Calculated properties

According to r²SCAN, the (0001) facet of La2 O1 (R3̄m) has an adsorption energy of whole NH3 in r2SCAN of -0.74 eV.
At the r²SCAN level, Li2NiSiO4 (Pmn21) shows a shear modulus of 52 GPa and a Young's modulus of 132 GPa.